Simulation summary

| Compound | Symmetry | Theory | Result |
|---|---|---|---|
| tetragonal spinel LiNbO4Zn | - | DFT (r2SCAN) | Nb–O nearest-neighbor distance 1.87 Å; Zn–O nearest-neighbor distance 1.96 Å; Li–O nearest-neighbor distance 2.00 Å |
| Ba2GeO4 | Pnma, orthorhombic | DFT (r2SCAN) | Ge–O nearest-neighbor distance 1.76 Å; Ba–O nearest-neighbor distance 2.61 Å |
| C12H16MoO7P | P-1, triclinic | r²SCAN+rVV10 | average Bader volume of Mo 14.0 Å³; average Bader volume of H 6.2 Å³; average Bader volume of C 9.2 Å³; average Bader volume of P 7.3 Å³; average Bader volume of O 15.8 Å³ |
| Ba3La2(CO3)5F2 | C2/m | DFT (r2SCAN) | electron density-of-states effective mass 15 m0; conduction-band effective DOS at 300 K 1.5e+21 cm^-3; energy offset of the second conduction band from the first 0.00 eV; m_h 2.8 m0; hole DOS effective mass 3.3 m0; N_V (300 K) 1.5e+20 cm^-3 |
| yttrium iron gallium carbide YFe2GaC | Cmcm, orthorhombic | r²SCAN with spin–orbit coupling | magnetocrystalline anisotropy energy per unit volume 0.45 MJ/m³; anisotropy energy E_ani 0.10 meV per magnetic atom |
| YRuZn intermetallic | Imma, orthorhombic | DFT (r2SCAN) | principal component of the electric field gradient at the zinc site 7.14 ×10²¹ V/m²; zinc electric field gradient (EFG) asymmetry parameter 0.92; Zn NQCC (absolute value) 21.1 MHz; Zn NQR frequency ν_NQR (highest line) 5.65 MHz |
| sodium strontium indium bromide NaSrInBr4 | Imma, orthorhombic | r²SCAN+rVV10 | electron density-of-states effective mass 1.3 m0; conduction-band effective DOS at 300 K 3.7e+19 cm^-3; energy offset of the second conduction band from the first 0.26 eV; m_h 1.2 m0; hole DOS effective mass 5.5 m0; N_V (300 K) 3.3e+20 cm^-3 |
| HfP2S6 | P42/m | hybrid DFT (HSE06) | calculated electronic band gap 2.72 eV |